DFT results

WSe2, recoiling Se atom, 2H polytype, bonded to 3 W, 150-atom cell at 0 K, at r2SCAN+rVV10's lattice, kicked about 3° off the line of one of its bonds, towards that neighbour, 3° from pointing at a bonded neighbour, 46° from the c axis, on a line that passes 0.1 Å from the W atom 2.5 Å ahead, one trajectory after a recoil of 35.7 eV / r²SCAN (remark: not checked against measurements) / total formation energy of the relaxed residual defects 9.05 eV
amorphous indium zinc oxide with an atomic In:Zn ratio of 2:1, O atom (neighbours In at 2.09 Å (which has 6 O), In at 2.14 Å (5 O), In at 2.22 Å (5 O); 2.62 Å from the defect) at interstitial H (charge -1; as H on metal; nearest metals Zn at 1.7 Å, In at 2.0 Å, Zn at 2.5 Å, In at 3.1 Å and In at 3.3 Å) / LAK ΔSCF on r²SCAN geometries (remark: not checked against measurements; a learned potential made the glass; usually not the lowest form at this charge; includes a lasting rearrangement of the glass; without the cell's charged background, about 0.2 eV higher per unit of positive charge) / O 1s core-level shift (CLS) from the mean O binding energy in the pristine film -0.73 eV